Calculated properties

1. B₂BaRh₃ (P6/mmm), -1% (0001) biaxial strain: mBEEF density of states within about 0.2 eV of the Fermi level 0.295 states/eV per atom, energy relative to the unstrained cell 3.752 meV/atom, mean in-plane stress, positive in tension -4.189 GPa
2. B₂BaO₆Y (R3̄): rMS-RPBEl formation energy -2.63 eV per atom
3. ordered BaMg₀.₅Cd₁.₅Ge₂ (C222), +1% (001) biaxial strain: r²SCAN (remark: without LO-TO splitting) highest zone-center phonon frequency 235 cm⁻¹
4. GeLi₂PbS₄ (I4̄2m): HSE06+BSE refractive index at 589 nm with excitons 3.120
5. Ag₂BeGeO₄ (I4̄): optB88-vdW (remark: doubtful: it includes the strain energy of another functional's geometry) formation energy -1.50 eV per atom
6. baddeleyite (zirconia), -3.6% uniaxial deformation along [010]: r²SCAN longest distance from Zr to its first shell of neighbours 2.286 Å, mean transverse strain 1.414 %
7. Be2Cl3I (Cm): PET-MAD-S 1.6+D3(BJ) (machine-learned potential) volume 25.8 Å³ per atom
8. In₅Sb₃Te₃ (Pmm2): PBEsol volume 35.5 Å³ per atom
9. La₆OSTe₄ (C2/m): MACE-MPA-0 (machine-learned potential) shear modulus (Hill average) 27.25 GPa, Young's modulus (Hill average) 70.71 GPa, highest zone-centre vibration of the computed cell 220.9 cm⁻¹, energy of mixing from La3Te2S and La3Te2O in the P-3m1 structure 4.401 meV/atom, Poisson's ratio (Hill average) 0.297, longitudinal speed of sound in a polycrystal 3.786 km/s
10. CoInK₂O₄ (Cm): PET-OMat-S (machine-learned potential) volume 19.5 Å³ per atom
11. Ag₆AlMg (P6̄m2): r²SCAN resistivity from phonons at 300 K (in the basal plane) 7.671 μΩ cm, resistivity from phonons at 300 K (along c) 5.108 μΩ cm, electron-phonon coupling constant λ 0.302, electrons' mean free path at 300 K 18.68 nm
12. O₆SSb₂ (C2/c): GLLB-SC calculated smallest direct gap 5.445 eV